Calculated properties

crystal  symmetry  system  method  cell volume per atom [Å3/atom]
IrSi4Ti3  Pm  uniaxial strain ε = -0.75% along [100]  DFT-LDA  13.8